Calculated properties

Cl_O in amorphous In-Zn oxide (In:Zn = 2:1), at an O site originally bonded to In at 2.13 Å, In at 2.17 Å, In at 2.18 Å, In at 2.24 Å, Fermi level at the conduction band minimum, against ½Cl2 and ½O2 | r2SCAN (remark: a learned potential made the glass; not checked against measurements; one site in one model) | formation energy of the defect in the +1 charge state: 1.08 eV